- Ir3Rh (I4/mmm), (100) surface plane, film thickness 5.7 Å: PBE electron work function 5.30 eV
- CoB (Pnma), (001) surface, 7.7 Å film: LDA electron work function 5.41 eV
- LaTiGe2 (Cmcm), (001) surface plane, film thickness 8.3 Å: PBEsol electron work function 3.45 eV
- rock-salt HfC (Fm-3m), (001) surface, 11.6 Å film: WC electron work function 4.27 eV; vs measured: HfC (Fm-3m): work function 3.47 eV (298 K)
- B2 TiRu (Pm-3m), (110) surface, 4.4 Å film: PBE electron work function 4.37 eV
- dhcp aluminum, (0001) surface plane, film thickness 7.0 Å: PW91 electron work function 3.95 eV; vs measured: Al (Fm-3m): work function 4.2 eV (average value)
- hexagonal WSi2 (P6222), (0001) surface, 8.9 Å film: PW91 electron work function 4.31 eV; vs measured: WSi2 (I4/mmm): work function 4.7 eV (approximate mid-value of reported values)
- FeB-type manganese monoboride (Pnma), (001) surface plane, film thickness 8.1 Å: PBE electron work function 4.80 eV
- Mn2Cu3 (C2/m), (100) surface plane, film thickness 3.7 Å: PBE electron work function 3.83 eV
- C14 HfAl2 (P6_3/mmc), (10-10) surface plane, film thickness 13.5 Å: PBEsol electron work function 3.97 eV
- LaBi2 (Cmce), (110) surface plane, film thickness 6.9 Å: PBEsol electron work function 3.71 eV
- SrCu2Sb2 (P4/nmm), (100) surface plane, film thickness 6.8 Å: r2SCAN electron work function 4.14 eV
- Cd2P3I (C2/c), (001) surface, 14.7 Å film: PBE electron work function 4.89 eV
- TiGeSi (Fdd2), (100) surface plane, film thickness 3.7 Å: LDA electron work function 4.06 eV
- CoPdNi, (11-20) film, about 8 Å thick: LDA electron work function 4.93 eV
- Ir2ZnB2 (I4/mmm), (101) surface, 8.7 Å film: PBE electron work function 4.53 eV